Compound	System	Functional	Remark	Result
Ir(acac)(CO)₂_ad → Ir(CH₃C(O)CC(CH₃)O)(CO)₂_ad + H_ad on iridium (111) bearing 23.0 preadsorbed B per nm²	1.61 nm² cell, acac: acetylacetonate	harmonic transition-state theory on RPBE//rev-vdW-DF2	the layer has a lower arrangement that the search missed; the search may have missed a lower arrangement of the layer; may be too fast, as any rise to the separated fragments isn't counted	log10 of the rate constant of the forward reaction in s⁻¹ at 200 °C -9.7; log10 of the rate constant of the forward reaction in s⁻¹ at 300 °C -5.5; log10 of the rate constant of the forward reaction in s⁻¹ at 400 °C -2.6; reactive sticking coefficient at 300 °C (log10) -21.1
the reaction CHCHCHCHC* → CHCHCHC* + CH* on Pt(111)	-	harmonic transition-state theory on rev-vdW-DF2	this method missed its lab check on barriers	log10 of the rate constant of the forward reaction in s⁻¹ at 200 °C 0.3; log10 of the rate constant of the forward reaction in s⁻¹ at 300 °C 2.6; log10 of the rate constant of the forward reaction in s⁻¹ at 400 °C 4.2; common logarithm of the rate constant of the back reaction in s⁻¹ per site, at 300 °C and unit coverages 2.0
CH₃OH(a) → CH₃(a) + OH(a) on Rh(111) precovered with 3.0 × 10¹⁴ PF₃/cm²	slab cell with a surface area of 1.01 nm²	harmonic transition-state theory on rev-vdW-DF2	this method missed its lab check on clean surfaces' barriers	log10 of the rate constant of the forward reaction in s⁻¹ at 200 °C -5.3; log10 of the rate constant of the forward reaction in s⁻¹ at 300 °C -2.0; log10 of the rate constant of the forward reaction in s⁻¹ at 400 °C 0.2; common logarithm of the rate constant of the back reaction in s⁻¹ per site, at 300 °C and unit coverages -3.7; log10 of the unblocked reaction probability per gas-surface encounter at 300 °C (no blocking by the layer) -12.0
reaction Mo(PhEt)2* → Mo(PhEt)* + PhEt* on Mo(321) precovered with 7.8 H per nm²	1.67 nm² cell, PhEt: ethylbenzene	harmonic transition-state theory on rev-vdW-DF2	this method missed its lab check on clean surfaces' barriers; an adsorbate's ring lies on the surface, and has nearly left its metal; DFT didn't follow the whole path; may be too fast, as any rise to the separated fragments isn't counted	log10 of the rate constant of the forward reaction in s⁻¹ at 200 °C 8.3; log10 of the rate constant of the forward reaction in s⁻¹ at 300 °C 9.2; log10 of the rate constant of the forward reaction in s⁻¹ at 400 °C 9.9
SiClCH₃(a) → CH₃(a) + SiCl(a), Ti₅Si₃(0001), Si/Ti termination	-	harmonic transition-state theory on RPBE//rev-vdW-DF2	the program warned about an electronic state	log10 of the rate constant of the forward reaction in s⁻¹ at 200 °C -0.2; log10 of the rate constant of the forward reaction in s⁻¹ at 300 °C 2.3; log10 of the rate constant of the forward reaction in s⁻¹ at 400 °C 4.0; common logarithm of the rate constant of the back reaction in s⁻¹ per site, at 300 °C and unit coverages 2.2
CH₃C(CH₃)C(CH₃)CH₃(ads) → CH₃C(CH₂)C(CH₃)CH₃(ads) + H(ads) on RuAl(110) with mixed Al/Ru termination	-	harmonic transition-state theory on r2SCAN+rVV10//rev-vdW-DF2	the same calculation in rev-vdW-DF2 missed its lab check on barriers; the slab's lower magnetic state isn't used	log10 of the rate constant of the forward reaction in s⁻¹ at 200 °C 9.4; log10 of the rate constant of the forward reaction in s⁻¹ at 300 °C 9.9; log10 of the rate constant of the forward reaction in s⁻¹ at 400 °C 10.3; common logarithm of the rate constant of the back reaction in s⁻¹ per site, at 300 °C and unit coverages 2.4; reactive sticking coefficient at 300 °C (log10) 0.0
reaction SiH3CH3* → CH3* + SiH3* on Si-terminated tetragonal MoSi2(112) precovered with 6.5 CH3 per nm²	slab cell with a surface area of 1.24 nm²	harmonic transition-state theory on RPBE//rev-vdW-DF2	the surface itself rearranges; the layer rearranges into a lower form than its reference; the layer has a lower arrangement that the search missed; the barrier may be far too high, as the path may not begin at the reactant's lowest pose; counts from the reactant's rearranged layer; the top may be too high, as its layer is in a higher form than the reactant's; may include a further rebuilding of the surface; the reactant is unbound in this method, so this means little	log10 of the rate constant of the forward reaction in s⁻¹ at 200 °C -31.6; log10 of the rate constant of the forward reaction in s⁻¹ at 300 °C -24.2; log10 of the rate constant of the forward reaction in s⁻¹ at 400 °C -19.1
reaction Ru(dmbd)(CO)3* → Ru(dmbd)(CO)2* + CO* on Ru(0001) precovered with 10.1 H per nm²	1.59 nm² cell, dmbd: 2,3-dimethylbutadiene	harmonic transition-state theory on rev-vdW-DF2	this method missed its lab check on clean surfaces' barriers; a ligand is bound by another atom than usual; the search may have missed a lower arrangement of the layer; may be too fast, as any rise to the separated fragments isn't counted	log10 of the rate constant of the forward reaction in s⁻¹ at 200 °C 11.1; log10 of the rate constant of the forward reaction in s⁻¹ at 300 °C 11.5; log10 of the rate constant of the forward reaction in s⁻¹ at 400 °C 11.8
CH₂CNCCH(a) → CHCN(a) + CH₂C(a), CoSi₂(110), Co/Si termination	-	harmonic transition-state theory on RPBE//rev-vdW-DF2	the barrier may be far too high, as the path may not begin at the reactant's lowest pose	log10 of the rate constant of the forward reaction in s⁻¹ at 200 °C 1.3; log10 of the rate constant of the forward reaction in s⁻¹ at 300 °C 3.5; log10 of the rate constant of the forward reaction in s⁻¹ at 400 °C 5.1; common logarithm of the rate constant of the back reaction in s⁻¹ per site, at 300 °C and unit coverages 3.3; reactive sticking coefficient at 300 °C (log10) 0.0
the reaction CH3NH* → CH3N* + H* on Al-terminated NiAl(100)	-	harmonic transition-state theory on r2SCAN+rVV10//rev-vdW-DF2	the same calculation in rev-vdW-DF2 missed its lab check on barriers	log10 of the rate constant of the forward reaction in s⁻¹ at 200 °C 1.7; log10 of the rate constant of the forward reaction in s⁻¹ at 300 °C 3.8; log10 of the rate constant of the forward reaction in s⁻¹ at 400 °C 5.3; common logarithm of the rate constant of the back reaction in s⁻¹ per site, at 300 °C and unit coverages 5.6
adsorbed CC(O)CHC(C)O → adsorbed CCCHC(C)O + adsorbed O on η2-CuAl(001) with Al/Cu termination, lattice axes labelled so that b < c < a	-	harmonic transition-state theory on RPBE//rev-vdW-DF2	the surface itself rearranges	log10 of the rate constant of the forward reaction in s⁻¹ at 200 °C 4.2; log10 of the rate constant of the forward reaction in s⁻¹ at 300 °C 5.8; log10 of the rate constant of the forward reaction in s⁻¹ at 400 °C 6.9; common logarithm of the rate constant of the back reaction in s⁻¹ per site, at 300 °C and unit coverages -3.6
reaction TiCpCl3* → TiCl3* + (Cp)* on Si-terminated C54-TiSi2(111) precovered with 8.8 Si per nm²	slab cell with a surface area of 1.36 nm²	harmonic transition-state theory on r2SCAN+rVV10//rev-vdW-DF2	the same calculation in rev-vdW-DF2 missed its lab check on clean surfaces' barriers; may be too fast, as any rise to the separated fragments isn't counted	log10 of the rate constant of the forward reaction in s⁻¹ at 200 °C -3.6; log10 of the rate constant of the forward reaction in s⁻¹ at 300 °C -0.8; log10 of the rate constant of the forward reaction in s⁻¹ at 400 °C 1.1; reactive sticking coefficient at 300 °C (log10) -13.3
PFO* dissociation to PO* + F* at the (0001) surface of cobalt	-	harmonic transition-state theory on rev-vdW-DF2	this method missed its lab check on barriers	log10 of the rate constant of the forward reaction in s⁻¹ at 200 °C 5.6; log10 of the rate constant of the forward reaction in s⁻¹ at 300 °C 7.0; log10 of the rate constant of the forward reaction in s⁻¹ at 400 °C 8.0; common logarithm of the rate constant of the back reaction in s⁻¹ per site, at 300 °C and unit coverages 6.0
SiH₂I₂* dissociation to SiH₂I* and I* on the Co/Si-terminated CoSi(100) surface at a preadsorbed PF₃ coverage of 4.3 nm⁻²	slab cell with a surface area of 1.17 nm²	harmonic transition-state theory on r2SCAN+rVV10//rev-vdW-DF2	the same calculation in rev-vdW-DF2 missed its lab check on clean surfaces' barriers; only an estimate, as no saddle converged; the slab's lower magnetic state isn't used	log10 of the rate constant of the forward reaction in s⁻¹ at 200 °C 0.9; log10 of the rate constant of the forward reaction in s⁻¹ at 300 °C 2.8; log10 of the rate constant of the forward reaction in s⁻¹ at 400 °C 4.1; common logarithm of the rate constant of the back reaction in s⁻¹ per site, at 300 °C and unit coverages -4.3; log10 of the unblocked reaction probability per gas-surface encounter at 300 °C (no blocking by the layer) -5.6
acac release from adsorbed SiIOC(CH₃)(CHC(CH₃)(O)) to give adsorbed acac and adsorbed SiI on Ni/Si-terminated NiSi(010) (axes b < a < c)	acac: acetylacetonate	harmonic transition-state theory on r2SCAN+rVV10//rev-vdW-DF2	the same calculation in rev-vdW-DF2 missed its lab check on barriers	log10 of the rate constant of the forward reaction in s⁻¹ at 200 °C 12.1; log10 of the rate constant of the forward reaction in s⁻¹ at 300 °C 12.2; log10 of the rate constant of the forward reaction in s⁻¹ at 400 °C 12.3; common logarithm of the rate constant of the back reaction in s⁻¹ per site, at 300 °C and unit coverages 8.7
reaction Si3H8* → SiH3SiH2* + SiH3* on Ru/Si-terminated CsCl-type RuSi(110) precovered with 3.1 PF3 per nm²	slab cell with a surface area of 0.97 nm²	harmonic transition-state theory on optB88-vdW//rev-vdW-DF2	the same calculation in rev-vdW-DF2 missed its lab check on clean surfaces' barriers; an adsorbate has partly split; it may split as it lands; the saddle has no imaginary mode on a rigid slab; the barrier may be too low, as DFT didn't follow the whole path	log10 of the rate constant of the forward reaction in s⁻¹ at 200 °C 1.3; log10 of the rate constant of the forward reaction in s⁻¹ at 300 °C 3.3; log10 of the rate constant of the forward reaction in s⁻¹ at 400 °C 4.6
reaction Al(MeCp)I2* → Al(MeCp)I* + I* on Al-terminated D023-ZrAl3(110)	-	harmonic transition-state theory on optB88-vdW//rev-vdW-DF2	the same calculation in rev-vdW-DF2 missed its lab check on barriers	log10 of the rate constant of the forward reaction in s⁻¹ at 200 °C 11.7; log10 of the rate constant of the forward reaction in s⁻¹ at 300 °C 11.9; log10 of the rate constant of the forward reaction in s⁻¹ at 400 °C 12.0; common logarithm of the rate constant of the back reaction in s⁻¹ per site, at 300 °C and unit coverages 8.9; reactive sticking coefficient at 300 °C (log10) 0.0
reaction cyclo[C(CH3)(Si)CHCHCHCH]* → (MeCp)* + Si* on Si-terminated ZrSi2(021) (axes c < a < b)	-	harmonic transition-state theory on optB88-vdW//rev-vdW-DF2	the same calculation in rev-vdW-DF2 missed its lab check on barriers	log10 of the rate constant of the forward reaction in s⁻¹ at 200 °C 9.4; log10 of the rate constant of the forward reaction in s⁻¹ at 300 °C 9.9; log10 of the rate constant of the forward reaction in s⁻¹ at 400 °C 10.2; common logarithm of the rate constant of the back reaction in s⁻¹ per site, at 300 °C and unit coverages 7.0
the reaction Al(CH3CH(CH2)CH3)2(dmap)* → Al(CH3CH(CH2)CH3)2* + dmap* on Al/Cu-terminated θ-CuAl2(101)	dmap: 1-dimethylamino-2-propoxide	harmonic transition-state theory on optB88-vdW//rev-vdW-DF2	the same calculation in rev-vdW-DF2 missed its lab check on barriers; the surface itself rearranges; DFT didn't follow the whole path	log10 of the rate constant of the forward reaction in s⁻¹ at 200 °C 1.9; log10 of the rate constant of the forward reaction in s⁻¹ at 300 °C 4.0; log10 of the rate constant of the forward reaction in s⁻¹ at 400 °C 5.4; common logarithm of the rate constant of the back reaction in s⁻¹ per site, at 300 °C and unit coverages 3.6; reactive sticking coefficient at 300 °C (log10) 0.0
reaction Sc(Me-amd)Cp2* → Sc(CH3NC(CH3)NCH2)Cp2* + H* on Al/Sc-terminated Al3Sc(111) precovered with 15.3 Al per nm²	2.03 nm² cell, Me-amd: N,N'-dimethylacetamidinate	harmonic transition-state theory on r2SCAN+rVV10//rev-vdW-DF2	the same calculation in rev-vdW-DF2 missed its lab check on clean surfaces' barriers; the surface itself rearranges; the layer rearranges into a higher form than its reference, and a lower one may exist; only an estimate, as no saddle converged; may be too fast, as any rise to the separated fragments isn't counted	log10 of the rate constant of the forward reaction in s⁻¹ at 200 °C -2.6; log10 of the rate constant of the forward reaction in s⁻¹ at 300 °C -0.1; log10 of the rate constant of the forward reaction in s⁻¹ at 400 °C 1.7; reactive sticking coefficient at 300 °C (log10) -11.8
AlI₃* dissociation to AlI₂* and I* on the Al/Ir-terminated IrAl(110) surface at a preadsorbed PF₃ coverage of 2.9 nm⁻²	slab cell with a surface area of 1.02 nm²	harmonic transition-state theory on optB88-vdW//rev-vdW-DF2	the same calculation in rev-vdW-DF2 missed its lab check on clean surfaces' barriers; an adsorbed state may be short-lived; the saddle has no imaginary mode on a rigid slab; the layer rearranges into a higher form than its reference, and a lower one may exist; may be too fast, as any rise to the separated fragments isn't counted	log10 of the rate constant of the forward reaction in s⁻¹ at 200 °C 11.8; log10 of the rate constant of the forward reaction in s⁻¹ at 300 °C 11.9; log10 of the rate constant of the forward reaction in s⁻¹ at 400 °C 12.0
surface reaction SiCl₂I₂(a) → SiClI₂(a) + Cl(a) on the Si termination of HfSi(210) (unit cell axes b < c < a)	-	harmonic transition-state theory on rev-vdW-DF2	this method missed its lab check on barriers; a pose with a barely broken bond is lower; it probably has a faster way to split	log10 of the rate constant of the forward reaction in s⁻¹ at 200 °C 11.6; log10 of the rate constant of the forward reaction in s⁻¹ at 300 °C 11.9; log10 of the rate constant of the forward reaction in s⁻¹ at 400 °C 12.0
reaction Hf(NH2)CpCl2* → Hf(HCl)Cp(NH)Cl* on Hf/N-terminated HfN(100)	-	harmonic transition-state theory on rev-vdW-DF2	this method missed its lab check on barriers; probably too high; no saddle, and the path may rise further	log10 of the rate constant of the forward reaction in s⁻¹ at 200 °C -12.9; log10 of the rate constant of the forward reaction in s⁻¹ at 300 °C -8.1; log10 of the rate constant of the forward reaction in s⁻¹ at 400 °C -4.7; log10 k_r (s⁻¹) for the reverse reaction at 300 °C 13.1
reaction ScCp3* + H* → ScCp2* + CpH* on Sc/Si-terminated ScSi(010) (axes c < a < b)	-	harmonic transition-state theory on rev-vdW-DF2	this method missed its lab check on barriers; an adsorbate's ring lies on the surface, and has nearly left its metal; the barrier may be far too high, as the path may not begin at the reactant's lowest pose; only an estimate, as no saddle converged	log10(k_f/s⁻¹) at 200 °C, per site at unit coverages 4.6; log10(k_f/s⁻¹) at 300 °C, per site at unit coverages 6.2; log10(k_f/s⁻¹) at 400 °C, per site at unit coverages 7.3